1. orthorhombic NbWMo2Si2Ge6 (space group Imm2, #44): SevenNet-l3i5 (machine-learned potential) shear modulus (Hill average) 81.17 GPa, Young's modulus (Hill average) 209.3 GPa, highest zone-centre vibration of the computed cell 340.6 cm⁻¹, Poisson's ratio (Hill average) 0.289, longitudinal speed of sound in a polycrystal 5.586 km/s, transverse speed of sound in a polycrystal 3.040 km/s